Calculated properties

According to r²SCAN, Sc5Al2As7 (C2/m) has an avg. NN distance at the As site (6 neighbors) of 2.718 Å.